DFT results

| compound | space group | case | method | remark | result |
|---|---|---|---|---|---|
| Rb2PdF3Cl | Amm2 | - | vdW-DF3-opt1 | doubtful | hole eff. mass (directional harmonic avg.) 2.218 m_0 |
| Bi2SSe2 | #160 | 2D sheet, layer number N = 1 | rVV10 | - | hole eff. mass (directional harmonic avg.) 1.154 m_0 |
| ordered In0.75Ga0.25Te0.25Se0.5S0.25 | #6 | - | rev-vdW-DF2 | - | hole eff. mass (directional harmonic avg.) 0.133 m_0; G_VRH 14.19 GPa; Young's modulus E in the Hill approximation 35.80 GPa; maximum zone-centre vibrational frequency of the computational cell 290.1 cm-1; ΔE_mix vs. Pm In4TeSe2S and Pm Ga4TeSe2S -0.321 meV atom⁻¹; Voigt-Reuss-Hill Poisson ratio ν_VRH 0.261 |
| PbBrI | #189 | - | GGA-PBEsol | - | hole eff. mass (directional harmonic avg.) 0.661 m_0; G_VRH 7.51 GPa; Young's modulus E in the Hill approximation 21.18 GPa; C11 45.81 GPa; C12 42.35 GPa; C13 32.91 GPa |
| Na5AsO4Te | #129 | - | TASK | doubtful | hole eff. mass (directional harmonic avg.) 2.411 m_0 |
| ordered Cs1.5Na0.5AuAs | #6 | - | GGA-PBEsol | - | hole eff. mass (directional harmonic avg.) 1.040 m_0 |
| Sr2HfPbO6 | P21/c | - | HISS | doubtful | hole eff. mass (directional harmonic avg.) 0.869 m_0 |
| Be2CuGaS4 | I-42m | - | HSE12s | - | hole eff. mass (directional harmonic avg.) 0.529 m_0 |
| ordered Sn0.25Ge0.75Se0.75Te0.25 | #160 | - | r2SCAN meta-GGA | - | hole eff. mass (directional harmonic avg.) 0.369 m_0 |
| ordered Sr0.5Ca0.5AgO2 | #2 | - | N12-SX | - | hole eff. mass (directional harmonic avg.) 0.690 m_0 |
| In3AlGaBP6 | #8 | - | GGA-PBEsol | - | hole eff. mass (directional harmonic avg.) 0.251 m_0 |
| ordered Sn0.5Ge0.5SSe | #11 | 2D sheet, N = 2 layers | r2SCAN meta-GGA | - | hole eff. mass (directional harmonic avg.) 0.441 m_0 |
| Bi2SO6 | #15 | - | GGA-PBEsol | - | hole eff. mass (directional harmonic avg.) 1.278 m_0; G_VRH 40.46 GPa; Young's modulus E in the Hill approximation 107.8 GPa; Voigt-Reuss-Hill Poisson ratio ν_VRH 0.333; longitudinal acoustic velocity (polycrystalline average) 4.554 km/s |
| Ag6AsPO8 | #146 | - | r2SCAN meta-GGA | - | hole eff. mass (directional harmonic avg.) 2.064 m_0; median of the energy distribution of optical transitions 7.028 eV; ΔE_mix vs. R3c Ag3PO4 and R3c Ag3AsO4 2.417 meV atom⁻¹ |
| LuYCsBr7 | #38 | - | HSE06 hybrid DFT | doubtful | hole eff. mass (directional harmonic avg.) 0.838 m_0 |
| Zr4SO3H4Br4 | #160 | - | rMS-RPBEl | - | hole eff. mass (directional harmonic avg.) 2.022 m_0 |
| ordered GaTe0.5Se0.5 | #186 | 2D sheet, layer number N = 1 | r2SCAN meta-GGA | - | hole eff. mass (directional harmonic avg.) 0.205 m_0 |
| LuScS3 | #62 | - | r2SCAN meta-GGA | - | hole eff. mass (directional harmonic avg.) 0.556 m_0 |
| WO3 | #11 | - | r2SCAN+rVV10 | doubtful | hole eff. mass (directional harmonic avg.) 1.734 m_0 |
| ScLu2Mg3N3O3 | #12 | - | GGA-PBEsol | - | hole eff. mass (directional harmonic avg.) 0.246 m_0; G_VRH 132.7 GPa; Young's modulus E in the Hill approximation 316.5 GPa; maximum zone-centre vibrational frequency of the computational cell 623.0 cm-1; ΔE_mix vs. P4/mmm MgScNO and P4/mmm MgLuNO 7.082 meV atom⁻¹; Voigt-Reuss-Hill Poisson ratio ν_VRH 0.193 |
| BaAl4O7 | P63/m | - | HISS | doubtful | hole eff. mass (directional harmonic avg.) 3.421 m_0 |
| KAcSeTe | R3m | - | r2SCAN meta-GGA | - | hole eff. mass (directional harmonic avg.) 0.620 m_0 |
| NiMg2S4 | #65 | - | r2SCAN meta-GGA | doubtful | hole eff. mass (directional harmonic avg.) 1.200 m_0 |
| Al2Si2P3Br3 | P31m | - | r2SCAN+D3(BJ) | - | hole eff. mass (directional harmonic avg.) 1.357 m_0 |